Calculated properties

| Formula | Case | Method | Remark | Result |
|---|---|---|---|---|
| aluminum nitride | missing Al atom adjacent to a B substitutional on Al (v_Al–B_Al), charge -1, spin 1, about C1 symmetry, nucleus: Al with 4 N at 1.87 to 1.93 Å, 4.72 Å from the atom with the most spin | HSE | - | e²qQ/h of ²⁷Al 6.29 MHz; EFG asymmetry parameter η 0.10; ∫(ρ↑ − ρ↓) dV over the atom's Voronoi cell -0.002 electrons; integrated s spin density inside the atomic PAW sphere -0.003 electrons; atomic p spin population ρp (PAW sphere) -0.005 electrons; d contribution to the site's PAW-sphere spin magnetisation 0.003 electrons |
| H-covered Si0.5Ge0.5(100) surface (2×1, 1 H on each dimer atom) | etch step (*Ge)2(*SiH)Ge• + CF4(g) → (*Ge)2(*SiH)GeF + CF3(g) (the dangling bond taking F from CF4), 1.22 nm² slab model | HSE06-D3(BJ)//r2SCAN+rVV10 | its k-points omit Γ, so the gap may be too wide; one random arrangement of the alloy | calculated band gap of the thin slab before the reaction step, including surface states 1.24 eV; pre-reaction highest occupied energy level of the slab with respect to vacuum -5.15 eV; slab LUMO energy vs. vacuum before the reaction step -3.92 eV; calculated band gap of the thin slab at the transition state, including surface states 1.16 eV; calculated band gap Eg of the thin slab after reaction (surface states included, any gas-phase product removed) 2.04 eV; top of the slab's occupied states relative to vacuum at the end of the step, with any evolved gas removed -5.60 eV |